DFT results

compound & system & theory & remark & φBn at the interface where P points from the electrode into the film [eV] & Φn (P pointing toward the interface) [eV] & EF − EV at the interface that the polarisation points away from [eV] & hole Schottky barrier height with polarization pointing toward the interface [eV] \\
\hline
zero-bias junction of w-AlN(0001) with Ti-terminated TiN(111) on both sides & film: 8 cation layers, single domain, electrodes: cubic (B1) TiN strained to film, interfaces: abrupt & PBEsol on r2SCAN+rVV10 geometries & the same calculation in HSE06 missed its lab check; sensitive to spin & 1.82 & 2.09 & 2.42 & 2.14 \\
shorted KNbO3 FeCAP (P4mm phase, (001) orientation) with NbO2-terminated SrNbO3(001) on both sides & 17 cation planes thick, ending in KO, cubic perovskite SrNbO3 strained to fit the film, abrupt single-domain model, polarity named as it started & PBEsol on r2SCAN+rVV10 geometries & the same calculation in HSE06 missed its lab check; the film lost most of its polarization as it relaxed; sensitive to the k-mesh; carriers spilled into the film in r2SCAN+rVV10, so barriers and fields reflect a pinned band edge, not the interface; rough, as the potential in the film isn't linear & -0.48 & -0.48 & 2.00 & 2.00 \\
a shorted capacitor of tetragonal (P4mm) BaTiO3 (001) between Au(001) electrodes & 16 cation planes thick, ending in TiO2 below and BaO above, fcc Au strained to fit the film, abrupt single-domain model, polarized toward the top interface & RPBE on r2SCAN+rVV10 geometries & the same calculation in HSE06 missed its lab check; sensitive to the k-mesh; a band edge is near the Fermi level in r2SCAN+rVV10, so carriers may spill into the film & 0.14 & 0.25 & 1.78 & 1.67 \\
shorted BaTiO3 FeCAP (P4mm phase, (001) orientation) with SrO-terminated SrRuO3(001) on both sides & thickness 17 cation planes, terminated by TiO2, in-plane biaxial strain -2.2%, SrRuO3 in the cubic perovskite structure strained to match the ferroelectric, abrupt junctions, single-domain state & TASK on r2SCAN+rVV10 geometries & the same calculation in HSE06 missed its lab check; sensitive to spin; a band edge is near the Fermi level in r2SCAN+rVV10, so carriers may spill into the film & 1.61 & 0.21 & 1.06 & 2.46 \\
parallel-plate capacitor of wurtzite-type Al0.67Sc0.33N(0001) with both Pt(111) plates grounded & single-domain ordered-alloy slab with 12 cation planes, minority cations forming zigzag chains, fcc platinum strained to fit the slab, atomically abrupt interfaces & PBEsol with a finer k-mesh on r2SCAN+rVV10 geometries & the same calculation in HSE06 missed its lab check & 1.53 & 1.84 & 1.31 & 1.00 \\
shorted capacitor of wurtzite Al0.67Sc0.33N (0001) on Ti-ended TiN(111) and under Al(111) & 8 cation planes thick, ordered alloy with zigzag chains of the rarer cation, rock-salt TiN and fcc Al strained to fit the film, abrupt single-domain model, polarized toward the top interface & RPBE on r2SCAN+rVV10 geometries & the same calculation in HSE06 missed its lab check; the bottom electrode is strained by up to 5.6% & 0.54 & 0.96 & 2.44 & 2.01 \\
shorted FeCAP made of (001)-oriented Pca21 Hf0.5Zr0.5O2 and Mo(110) electrodes & 8 cation planes thick, ordered alloy, bcc Mo strained to fit the film, abrupt single-domain model, polarization counted from cubic fluorite, with 1 O removed for each outermost cation at its top interface, polarized toward the top interface & TASK on r2SCAN+rVV10 geometries & the same calculation in HSE06 missed its lab check & 1.73 & 0.52 & 3.58 & 4.78 \\
orthorhombic (Pca2_1) ZrO2(001) ferroelectric capacitor with C-terminated TaC(111) electrodes at zero bias & 8 cation layers, rock-salt TaC strained to match the film, abrupt interfaces, single domain, polarization referenced to cubic fluorite & RPBE on r2SCAN+rVV10 geometries & the same calculation in HSE06 missed its lab check; an electrode reconstructed & 1.78 & 1.82 & 2.22 & 2.18 \\
short-circuited Pt(001)/PbTiO3(001)/Pt(001) capacitor with a tetragonal P4mm film & 17-cation-layer film, TiO2 termination, biaxial epitaxial strain of -2%, fcc-Pt strained to the film lattice, abrupt monodomain model & PBEsol on r2SCAN+rVV10 geometries & the same calculation in HSE06 missed its lab check & 0.98 & 1.21 & 0.77 & 0.53 \\
orthorhombic (Pca2_1) Hf0.5Zr0.5O2(001) ferroelectric capacitor with Ti-terminated TiN(111) electrodes at zero bias & cation-ordered alloy, 8 cation planes thick, rocksalt TiN coherently strained to the film, sharp interfaces, no domain walls, P with respect to cubic fluorite, oxygen excess of 1/2 per outermost cation at the upper interface, P away from that interface & PBEsol with a finer k-mesh on r2SCAN+rVV10 geometries & the same calculation in HSE06 missed its lab check; the film became distorted at an interface & 0.55 & 0.45 & 3.46 & 3.56 \\
zero-bias junction of w-Ga0.67Sc0.33N(0001) with Nb-terminated NbN(111) on both sides & single-domain film of 8 cation layers, zigzag-chain ordering of the minority cation, abrupt interfaces, rocksalt NbN coherently strained to the film & LDA on r2SCAN+rVV10 geometries & the same calculation in HSE06 missed its lab check; the electrode is strained by up to 6.2% & 1.06 & 0.88 & 2.05 & 2.22 \\
a shorted capacitor of polar (Pca21) ZrO2 (111) between Si-ended NiSi2(111) electrodes & 6 cation planes thick, fluorite-type NiSi2 strained to fit the film, abrupt single-domain model, polarization counted from cubic fluorite & RPBE on r2SCAN+rVV10 geometries & the same calculation in HSE06 missed its lab check; the electrode is strained by up to 5.6% & 0.72 & 1.09 & 3.22 & 2.86 \\
short-circuited Cu(001)/PbTiO3(001)/Cu(001) capacitor with a tetragonal P4mm film & 17 cation planes thick, ending in PbO, fcc Cu strained to fit the film, abrupt single-domain model & r2SCAN+rVV10 & the same calculation in HSE06 missed its lab check; the electrode is strained by up to 8.7%; a band edge is near the Fermi level in r2SCAN+rVV10, so carriers may spill into the film & 1.33 & 0.24 & 0.68 & 1.76 \\
polar orthorhombic Hf0.5Zr0.5O2(001) thin film (space group Pca2_1) with silicon-terminated CoSi2(001) top and bottom electrodes shorted together & 10 cation layers thick, ordered alloy, fluorite-type CoSi2 strained to match the film, abrupt interfaces, single domain, polarization referenced to cubic fluorite & PBEsol on r2SCAN+rVV10 geometries & the same calculation in HSE06 missed its lab check; the electrode is strained by up to 5.1% & 1.29 & 1.26 & 2.73 & 2.75 \\
parallel-plate capacitor of wurtzite-type AlN(0001) with both W(110) plates grounded & MFM stack with abrupt interfaces, single-domain FE of 8 cation layers, BCC tungsten strained to the FE lattice & HSE06 band edges on the r2SCAN+rVV10 line-up & this method missed its lab check & 2.20 & 3.05 & 3.50 & 2.64 \\
a shorted capacitor of polar (Pca21) Hf0.5Zr0.5O2 (111) between Ru(0001) electrodes & 6 cation planes thick, ordered alloy, hcp Ru strained to fit the film, abrupt single-domain model, polarization counted from cubic fluorite, with 1/2 F added for each outermost cation at its top interface, polarized away from the top interface & PBEsol with a finer k-mesh on r2SCAN+rVV10 geometries & the same calculation in HSE06 missed its lab check & 1.53 & 1.77 & 2.50 & 2.27 \\
shorted FeCAP made of (001)-oriented Pca21 Hf0.5Zr0.5O2 and W(110) electrodes & 8 cation planes thick, ordered alloy, bcc W strained to fit the film, abrupt single-domain model, polarization counted from cubic fluorite, with Ta in place of all the outermost cations and 1/2 O added for each outermost cation at its top interface, polarized toward the top interface & PBEsol on r2SCAN+rVV10 geometries & the same calculation in HSE06 missed its lab check & 1.31 & 1.00 & 2.73 & 3.04 \\
short-circuited Pt(001)/BaTiO3(001)/Pt(001) capacitor with a tetragonal P4mm film & 17-cation-layer film, BaO termination, biaxial epitaxial strain of -2%, fcc-Pt strained to the film lattice, abrupt monodomain model & HSE06 band edges on the r2SCAN+rVV10 line-up & this method missed its lab check & 0.83 & 1.30 & 2.58 & 2.11 \\
zero-bias junction of w-GaN(0001) with Ti-terminated TiN(111) on both sides & film: 8 cation layers, single domain, electrodes: cubic (B1) TiN strained to film, interfaces: abrupt & r2SCAN+rVV10 & the same calculation in HSE06 missed its lab check; the electrode is strained by up to 6.6%; carriers spilled into the film in r2SCAN+rVV10, so barriers and fields reflect a pinned band edge, not the interface; in GaN, electron barriers came out too high and hole barriers too low & -0.03 & 0.76 & 2.34 & 1.54 \\
polar orthorhombic HfO2(111) thin film (space group Pca2_1) with silicon-terminated CoSi2(111) top and bottom electrodes shorted together & tFE = 6 cation layers, CoSi2 (fluorite type) strained to match the FE, single domain, abrupt electrode/FE interfaces, P = 0 for cubic fluorite & LDA on r2SCAN+rVV10 geometries & the same calculation in HSE06 missed its lab check; the electrode is strained by up to 5.3% & 1.39 & 1.66 & 2.91 & 2.64 \\
shorted Ga0.67Sc0.33N thin-film capacitor (wurtzite structure, (0001) orientation) with WN(0001) electrodes terminated by nitrogen & 8 cation layers thick, ordered alloy with zigzag minority-cation chains, NiAs-type WN strained to match the film, abrupt interfaces, single domain & PBEsol with a finer k-mesh on r2SCAN+rVV10 geometries & the same calculation in HSE06 missed its lab check; an electrode reconstructed & 2.57 & 2.13 & 0.44 & 0.88 \\
shorted FeCAP made of (001)-oriented Pca21 ZrO2 and Ru(0001) electrodes & abrupt-interface single-domain slab with 8 cation planes, film lattice imposed in plane on hcp Ru, zero of polarization at cubic fluorite & LDA on r2SCAN+rVV10 geometries & the same calculation in HSE06 missed its lab check; the electrode is strained by up to 5.5% & 1.67 & 1.83 & 2.14 & 1.98 \\
zero-bias junction of w-Al0.67Sc0.33N(0001) with Ti-terminated TiN(111) on both sides & 8 cation planes thick, ordered alloy with zigzag chains of the rarer cation, at -1% biaxial strain, rock-salt TiN strained to fit the film, abrupt single-domain model & TASK on r2SCAN+rVV10 geometries & the same calculation in HSE06 missed its lab check; the electrode is strained by up to 6.5% & 1.10 & 2.29 & 3.08 & 1.89 \\
shorted PbZr0.5Ti0.5O3 FeCAP (P4mm phase, (001) orientation) with SrO-terminated SrRuO3(001) on both sides & 17 cation planes thick, ending in (Zr,Ti)O2, ordered alloy, cubic perovskite SrRuO3 strained to fit the film, abrupt single-domain model & HSE06 band edges on the r2SCAN+rVV10 line-up & this method missed its lab check; sensitive to spin; a band edge is near the Fermi level in r2SCAN+rVV10, so carriers may spill into the film & 2.50 & 0.44 & 1.07 & 3.13 \\